Computed values

neutral S atom interacting with a neutral Hf atom in vacuum, ΔE = E_pair − ΣE_atom, lowest electronic state identified by scalar-relativistic LDA (remark: not checked against measurements) → pair potential V(r) at r = 0.6 Å 858.8 eV, pair potential V(r) at r = 0.7 Å 502.5 eV, pair potential V(r) at r = 0.8 Å 308.7 eV